DFT results

C in a subsurface interstitial site of stepped Ir(211), 1.4 C nm⁻², minimum-energy site for 2.15 Å ≤ depth ≤ 4.3 Å / RPBE on rescaled rev-vdW-DF2 geometries (remark: the same calculation in rev-vdW-DF2 missed its lab check on pure metals) / absorption energy (C taken from gaseous CH4 minus 2 H2, negative if exothermic) 3.77 eV / energy relative to C on the surface 2.27 eV
Pd3TlH [Pm-3m, #221], structure optimized with r2SCAN / PBEsol + Boltzmann transport with a constant relaxation time (remark: the same calculation in r2SCAN missed its lab check on Hall coefficients for a constant mean free path; the mean Hall coefficient's sign depends on the scattering that is assumed) / ordinary weak-field Hall coefficient at 295 K (negative if electron-like) -7.66 ×10⁻¹⁰ m³/C
a Si dangling bond (backed by three O) with added SH near the interface of SiO2 on the polar faces of 4H-SiC, 4.6 Å into the amorphous SiO2 from interface 1, the Si face, (0001), of 4H-SiC against SiO2 / HSE06 (remark: one site in one model; shallow levels aren't counted; a lower structure may be missing) / stable charge across the gap of 4H-SiC 0.00 e
a-InGaZnO4 (low density, 5.53 g/cc), In atom (bonded to 5 O and 1 H; to 5 O without the defect; 2.34 Å from the defect) at interstitial H (charge -1; as H on metal; nearest metals In at 1.9 Å, In at 2.3 Å, Ga at 3.2 Å, In at 3.2 Å and In at 3.3 Å) / LAK on r2SCAN geometries (remark: such values missed their lab check, which had only other elements; a learned potential made the glass; usually not the lowest form at this charge) / quadrupole coupling C_Q of ¹¹⁵In -345 MHz
*COH → *CO + *H over Ni(111) / harmonic transition-state theory on RPBE//rev-vdW-DF2 / log10 of the forward rate constant in s⁻¹ (200 °C) 3.1 / log10 of the forward rate constant in s⁻¹ (300 °C) 4.8 / log10 of the forward rate constant in s⁻¹ (400 °C) 6.0 / log10 of the backward rate constant in s⁻¹ (300 °C, per site at unit coverages) -4.7
substitutional Cu on the Ni site in amorphous Zr61Ni39, averaged over the different sites / RPBE on r2SCAN geometries (remark: the same calculation in r2SCAN missed its lab check; a learned potential made the glass; only 2 sites gave a value; sites were chosen for an easy hop of the host's atom) / activation energy of the vacancy hop relative to Ni's own (barrier difference less binding) -0.03 eV
reaction chain-C6* → CCCCC* + C* on Al/Rh-terminated RhAl(110), chain-C6: a chain of bare carbon atoms / optB88-vdW//rev-vdW-DF2 (remark: the same calculation in rev-vdW-DF2 missed its lab check) / activation barrier from the adsorbed reactant 2.50 eV
monoclinic HfO2 [P21/c], interstitial Mo, charge -3, spin 1/2, about C1 symmetry / r2SCAN on HSE06 geometries (remark: this charge is never the stable one) / net spin on all the Hf atoms 0.22 electrons / net spin on all the Mo atoms 0.49 electrons / net spin on all the O atoms 0.29 electrons
α-quartz SiO2(10-10) with 7.6 vicinal silanols per nm², reaction O-H* + HfCl4 → O-HfCl3* + HCl (first ligand exchange), periodic surface cell, 1.31 nm² / r2SCAN+rVV10 / length of the new Hf-O bond in the product 1.91 Å
titanium disilicide [Fddd, #70], Rh dopant on a Ti site, lattice parameters ordered a < b < c / r²SCAN (remark: not checked against measurements) / formation energy relative to that of Rh's most stable site (extreme Ti-rich limit, where a native defect costs no energy) 0.51 eV / formation energy relative to that of Rh's most stable site (extreme Si-rich limit, where a native defect costs no energy) 0.00 eV / formation energy relative to that of Rh's most stable site (chemical potentials midway between their two extremes) 0.00 eV
ZrCl4 adsorption complex on Si0.5Ge0.5(100)-(2x1) at an hydrogen coverage of one atom per dimer atom, adsorbed without dissociation, 0.82/nm² / RPA@PBEsol//r2SCAN+rVV10 (remark: not checked against measurements; one random arrangement of the alloy) / adsorption energy (negative if bound) -0.46 eV
amorphous In-Ga-Zn-O (In:Ga:Zn = 1:1:2), Zn atom (bonded to 4 O; 3.22 Å from the defect) at an O vacancy holding two H (charge +2; as one H on metal and a hydroxyl; the missing O was bonded to 1 In and 3 Zn; nearest metals Zn at 2.0 Å, Zn at 2.0 Å, In at 2.1 Å, Zn at 2.4 Å and Zn at 3.6 Å) / r²SCAN (remark: such values missed their lab check; a learned potential made the glass) / quadrupole coupling C_Q of ⁶⁷Zn -18.5 MHz / field-gradient asymmetry η 0.49
gas-phase dissociative ionization e⁻ + AlCl(SMe) → AlCl⁺ + SMe + 2 e⁻ / r2SCAN-D4//ωB97X-D3(BJ) (remark: not checked against measurements) / thermochemical threshold energy at 0 K 11.01 eV
splitting of SiHN(CH3)2* into N(CH3)2* and SiH* on the TaSi2(10-12) surface with silicon as the outermost layer / harmonic transition-state theory on optB88-vdW//rev-vdW-DF2 (remark: the same calculation in rev-vdW-DF2 missed its lab check on barriers) / log10 of the forward rate constant in s⁻¹ (200 °C) 10.3 / log10 of the forward rate constant in s⁻¹ (300 °C) 10.8 / log10 of the forward rate constant in s⁻¹ (400 °C) 11.2 / log10 of the backward rate constant in s⁻¹ (300 °C, per site at unit coverages) 8.2
germanium-I, at 300 K within the relaxation time approximation / PBEsol (partly with r2SCAN force constants) + Boltzmann transport (3- and 4-phonon and isotope scattering) (remark: the host's gap nearly or wholly closes in this functional) / phonon frequency (below which 10% of the heat is carried) 0.51 THz / phonon frequency (below which 50% of the heat is carried) 1.4 THz / phonon frequency (below which 90% of the heat is carried) 3.6 THz
bare tungsten(110), bis(ethylcyclopentadienyl)ruthenium adsorbed on a full inhibitor layer of acetic acid (bound by AcOH → C2H3O2* + ½ H2; 7.4 per nm²), less one molecule per cell,, 10 Pa gas pressure, 1.48 nm² cell / transition-state theory on rev-vdW-DF2//r2SCAN+rVV10 (remark: not checked against measurements; with estimated vibrations) / log10 of the equilibrium fractional coverage by the intact molecule, ignoring reactions (250 °C) -11.7
amorphous In-Ga-Zn-O (In:Ga:Zn = 5:1:6), O atom (bonded to 3 In and 1 Zn; 3.03 Å from the defect) at interstitial H (charge -1; as H on metal; nearest metals In at 1.9 Å, Zn at 1.9 Å, Zn at 3.0 Å, In at 3.1 Å and In at 3.3 Å) / r²SCAN (remark: not checked against measurements; a learned potential made the glass; usually not the lowest form at this charge; without the cell's charged background, about 0.2 eV higher per unit of positive charge; with the core hole its sign may differ) / initial-state O 1s binding-energy shift (relative to its element's mean in the defect-free film) -0.38 eV / initial-state O 1s binding-energy shift (relative to the same atom without the defect) 0.01 eV
transition state of the gas-phase oxidative addition Rh(acac)(cod) + NH3 → RhH(acac)(NH2)(cod), singlet path; acac: acetylacetonate, cod: 1,5-cyclooctadiene / ωB97X-D3(BJ) / magnitude of the imaginary frequency 1034 cm-1 / total Hirshfeld charge on the first reactant's atoms 0.14 e
famatinite-type Cu3AsSe4, structure optimized with r2SCAN / r2SCAN + spin-orbit coupling + Boltzmann transport with a constant mean free path (remark: not checked against measurements) / transverse orbital magnetoresistance Δρ/ρ (averaged over three axes, with field times mean free path at 100 T nm) 2.0 % / transverse orbital magnetoresistance Δρ/ρ (averaged over three axes, with field times mean free path at 1000 T nm) 69 % / longitudinal orbital magnetoresistance Δρ/ρ (averaged over three axes, with field times mean free path at 100 T nm) 1.5 % / longitudinal orbital magnetoresistance Δρ/ρ (averaged over three axes, with field times mean free path at 1000 T nm) 25 %
aqueous conversion of [Zn(OH)3(H2O)]⁻ (distorted tetrahedral, singlet) to [Zn(OH)3]⁻ (trigonal planar, singlet), equation balanced using liquid H2O / PBE0-D3(BJ)/SMD//B3LYP-D4 with no outer waters (remark: not checked against measurements) / standard Gibbs energy change at 25 °C 2.5 kJ/mol
the reaction AlHI2* → AlI2* + H* on Al-terminated Al3Ta(110) / r2SCAN+rVV10//rev-vdW-DF2 (remark: the same calculation in rev-vdW-DF2 missed its lab check; the top lies below the separated reactants or products) / activation barrier from the adsorbed reactant 0.62 eV / energy of the transition state relative to the gas-phase reactant -2.11 eV
gas-phase reaction Zn(NMe2)2 + H2O → Zn(NMe2)(OH) + HNMe2 / r2SCAN-D4//PBE0-D3(BJ) (remark: not checked against measurements) / reaction enthalpy at 298 K -26.7 kJ/mol
bixbyite indium oxide [Ia-3, #206], Ni dopant on an In site, lowest-energy structure taken separately for each charge / DD-r2SCAN (remark: the supercell may bias an open shell's anisotropy; not checked against measurements) / slope of the formation energy with tensile biaxial strain in the (001) plane (charge 0, minimum over orientations) 74 meV/% / slope of the formation energy with tensile biaxial strain in the (001) plane (charge 0, maximum over orientations) 124 meV/% / slope of the formation energy with tensile strain under uniaxial stress along [110] (charge 0, minimum over orientations) 5 meV/% / slope of the formation energy with tensile strain under uniaxial stress along [110] (charge 0, maximum over orientations) 79 meV/%
aqueous conversion of [Pt(C6H5N3)(OH)(H2O)2]⁺ (square planar, singlet, ligand bound by 1 ring N, protonated at ring N) to [Pt(C6H4N3)(H2O)3]⁺ (square planar, singlet, ligand bound by 1 ring N), balanced by liquid water; ligand, in any protonation state: benzotriazole / LC-ωPBE-D3(BJ)/SMD//B3LYP-D4 with no outer waters (remark: not checked against measurements) / standard Gibbs energy change at 25 °C 15.4 kJ/mol